Calculated properties

We ran PBEsol on polar orthorhombic (Pca21) HfO2 with Gd on 12.5% of the cation sites and compensating vacancies on 3.12% of the O sites (clamped to the polar phase's (001) plane at -2% biaxial strain, in its own lowest orientation, one quasi-random Hf28Gd4O62 cell) (remark: not checked against measurements) and found that its ΔE vs. polar Pca21 film is -23.4 meV per formula unit.
When the reaction Cu* + PEt3(g) → Cu(PEt3)* at a top Cu atom (originally bonded to 3 Cl) on CuCl(110) (1.60 nm² cell) is calculated with RPBE//r²SCAN+rVV10 (remark: not checked against measurements; the whole slab distorted, so it may not be the real surface), the reaction energy of the ligand's uptake is -0.51 eV.
When the reaction Sn(OiPr)2* + F* + iPrOH(g) → Sn(OiPr)3* + HF(g) at a top Sn atom (originally bonded to 5 O and 1 F) on fluorinated rutile SnO2(110) (9.3 F/nm²) (1.29 nm² surface cell) is calculated with HSE06-D3(BJ)//r²SCAN+rVV10 (remark: not checked against measurements; a state may be metastable; sensitive to the slab's thickness), the reaction energy of the ligand's uptake is 0.53 eV.
We ran r²SCAN-D4//ωB97X-D3(BJ) on the gas-phase dissociation AsH(OiPr)2 → As(OiPr)2 + H (remark: not checked against measurements) and found that its 0 K bond dissociation energy is 2.81 eV.
When Ge-doped MgZnO2 (Pmc2₁) with 3.12% of the Zn sites replaced by Ge (6.6×10²⁰ cm⁻³) (ordered alloy, periodic neutral dopants, undoped r2SCAN lattice, site symmetry m, no SOC) is calculated with TASK on r²SCAN geometries (remark: not checked against measurements; another form is close in energy, and other methods may prefer it; one dopant per cell can't show mixed charge states), the free-carrier-to-dopant ratio n_free/N_dop (carriers in host bands) is 0.00.
When an O atom (neighbours In at 2.03 Å (which has 5 O), In at 2.04 Å (6 O), In at 2.10 Å (6 O)) in amorphous In-Ga oxide (In:Ga = 1:1) (defect-free, quenched sample 7, 1 eV broadening, energy scale calibrated to ZnO's measured peak) is calculated with LAK with a full core hole on r²SCAN geometries (remark: such values missed their lab check; a learned potential made the glass), the E_onset (O K-edge, σ = 0.25 Mb) is 531.67 eV, the centre of gravity of the oxygen K-edge X-ray absorption spectrum over 528–548 eV is 538.54 eV, the energy position of peak 1 of 2 in the O K-edge X-ray absorption near-edge structure is 533.5 eV and the E_peak (O K-edge XAS, 2nd of 2 peaks) is 539.1 eV.
We ran PBE0-D3(BJ) on r²SCAN+rVV10 geometries on the reaction Sn-O + H2 → Sn-H + H-O of one molecule with one Sn-O bond in ZnSnO3 glass (for the bond with the lowest-energy transition state found) (remark: barely checked against measurements; a learned potential made the glass; probably about 0.2 eV too low, to judge by coupled cluster on molecules; the search is unsure in glasses with a metal; reducing the cations instead may be far more favourable; the molecule may have easier ways to react; the attacked bond doesn't fully break; a higher saddle may lie on the way) and found that its E_act with respect to the molecule's most favorable state next to the bond is 0.57 eV.
We ran r2SCAN on an O atom (bonded to 2 In and 1 Zn; 3.81 Å from the defect) at an O vacancy with one H 2.5 Å away (charge -1; as H on metal; the missing O was bonded to 2 In and 1 Ga; the metals nearest to the vacant site are In at 1.4 Å, Ga at 1.6 Å, In at 2.2 Å, In at 3.2 Å and In at 3.5 Å) in non-crystalline In–Ga–Zn oxide with [In]:[Ga]:[Zn] = 10:1:1 (remark: not checked against measurements; a learned potential made the glass; metals trap two of the electrons, and in HSE06 such forms are almost never as stable as charge +1; without the cell's charged background, about 0.2 eV higher per unit of positive charge; with the core hole its sign may differ) and found that its O 1s binding energy shift in the initial-state approximation, relative to the O mean in the pristine film is -0.58 eV and its initial-state O 1s core-level shift (CLS) from the same atom's binding energy in the pristine structure is 0.07 eV.
We ran transition-state theory with Eckart tunneling on ωB97M-V//ωB97X-D3(BJ) on the formation of Ti(CH2)Cl3 and NH3 from Ti(CH3)Cl3 and NH2 via gas-phase abstraction (remark: not checked against measurements) and found that its log10 of the reaction efficiency k/k_coll at 100 °C in the high-pressure limit is -7.0, its log10 of the reaction efficiency k/k_coll at 200 °C in the high-pressure limit is -6.4, its log10 of the reaction efficiency k/k_coll at 300 °C in the high-pressure limit is -6.0 and its log10 of the reaction efficiency k/k_coll at 400 °C in the high-pressure limit is -5.7.
We ran r2SCAN on an In atom (bonded to 6 O; 3.77 Å from the defect) at an O vacancy with one H 2.3 Å away (charge -1; as H on metal; the missing O was bonded to 3 In; the metals nearest to the vacant site are In at 1.3 Å, In at 2.0 Å, In at 2.5 Å, In at 3.7 Å and In at 3.8 Å) in In-Ga-O in the amorphous phase (In:Ga at. ratio 3:1) (remark: not checked against measurements; a learned potential made the glass; the structure isn't a minimum in HSE06; it may ionize in a larger cell; metals trap two of the electrons, and in HSE06 such forms are almost never as stable as charge +1; without the cell's charged background, about 0.2 eV higher per unit of positive charge; with the core hole its sign may differ) and found that its In 1s binding energy shift in the initial-state approximation, relative to the In mean in the pristine film is 0.04 eV and its initial-state In 1s core-level shift (CLS) from the same atom's binding energy in the pristine structure is 0.17 eV.
We ran rev-vdW-DF2 on MgCp2 adsorbed on bare TiN(100) (coverage 0.86 per nm², intact) (remark: partly dissociated, with a bond stretched by over 18%) and found that its shortest interfacial Mg-N bond, adsorbate Mg to substrate N is 2.09 angstrom.
When interstitial tantalum (Ta_{i}) in cubic ordered In0.25Al0.75P (P-43m) (chemically ordered alloy) is calculated with r²SCAN with HSE06 band edges (remark: a lower state may be missing; a charge may not be stable), the most positive stable charge state is 4 e and the lowest stable defect charge state is -1 e.
We ran PBEsol on r²SCAN geometries on amorphous TaC with one added La atom (initially placed in the largest voids and relaxed, averaged over sites) (remark: not checked against measurements; a learned potential made the glass; an estimate, as the glass settled further at some sites; the glass settled further at some sites) and found that its solution energy relative to bulk La is -0.71 eV.
We ran HSE06 ΔSCF on r²SCAN geometries on a Zn atom (neighbours O at 1.93, 1.94 and 1.95 Å; H at 1.65 Å; nearest metal In at 2.91 Å; 1.65 Å from the defect) at an O vacancy holding two H (charge +2; as one H on metal and a hydroxyl; the missing O was bonded to 2 In and 1 Zn; nearest metals Zn at 1.9 Å, In at 2.0 Å, In at 2.0 Å, In at 3.2 Å and Zn at 3.9 Å) in In-Zn-O in the amorphous phase (In:Zn at. ratio 1:2) (remark: not checked against measurements; a learned potential made the glass; without the cell's charged background, about 0.2 eV higher per unit of positive charge) and found that its XPS chemical shift ΔEb of the Zn 2p level relative to its mean in the defect-free film is 0.38 eV.
When Li on Ga's site next to a vacancy of O in β-Ga2O3 (C2/m) (charge +1, spin 1/2, on the Ga site with 4 O at a mean 1.84 Å and the O site with 3 Ga at a mean 1.91 Å, about C1 symmetry, nucleus: Ga with 4 O at 1.83 to 1.86 Å, 3.32 Å from the atom with the most spin) is calculated with r²SCAN on HSE06 geometries, the ⁶⁹Ga quadrupolar coupling constant CQ is 16.4 MHz and the spin density integrated over the atom's Voronoi cell is -0.002 electrons.
When a calcium–hydrogen defect pair (Ca_{Al}–H_{i}) in sapphire (Al2O3) (charge +1, spin 1/2, about C1 symmetry, nucleus: Al with 6 O at 1.79 to 2.24 Å, 2.24 Å from the atom with the most spin) is calculated with DD-PBE0 on HSE06 geometries, the ²⁷Al quadrupolar coupling constant is -7.76 MHz and the spin density integrated over the atom's Voronoi cell is -0.008 electrons.